At the HISS level, a Si monovacancy near the interface between SiO2 and Si(111) (3.8 Å into the Si from interface 2, at a site bonded to 4 Si) (remark: one site in one model; the defect moves or rebonds away from this site; a nearby site is lower; a lower state of another sort isn't counted; includes a wider rearrangement of the stack; the same calculation in HSE06 missed its lab check) shows an energy of the +2/0 charge transition level above the valence-band maximum of silicon of 0.49 eV.
According to TASK, interstitial H near the interfaces of the HfO2/SiO2 stack on Si(001) (4.8 Å into a-HfO2 from interface 2 (first SiO2-HfO2 interface), bonded to 1 O for q = +1, to 3 Hf for q = -1) (remark: one site in one model; one charge is only metastable; the same calculation in HSE06 missed its lab check) has an energy of the +1/-1 charge transition level above the valence-band maximum of silicon of -0.21 eV.
At the DFT-r2SCAN level, N on Si's site near the interface of Si3N4 on Si(001) (2.1 Å into the Si from interface 1) (remark: one site in one model; one charge is only metastable; includes a wider rearrangement of the stack; the same calculation in HSE06 missed its lab check) shows an energy of the -1/-2 charge transition level above the valence-band maximum of silicon of 0.83 eV.
At the DFT-r2SCAN level, a Si vacancy near the interface of Si4O5N2 on Si(001) (1.0 Å into the Si from interface 1, at a site bonded to 1 O + 3 Si) (remark: one site in one model; the same calculation in HSE06 missed its lab check) shows an energy of the +1/0 charge transition level above the valence-band maximum of silicon of 0.17 eV.